Calculated properties

[a mean-field microkinetic model on optB88-vdW//rev-vdW-DF2 (worse than guessing on published processes)] thermal ALD of Ru on Ru(0001) from Ru(C6H6)(tmm), then O2, then CH3OH, doses: 10 Pa for 2 s then 100 Pa for 10 s then 100 Pa for 10 s, with 5 s purges, tmm: trimethylenemethane (remark: this model missed its lab check; the model has no sink for the precursor's carbon, so any that stays limits growth; self-limited growth; not yet steady): net Ru growth per cycle at 100 °C = 0.53 atoms/nm²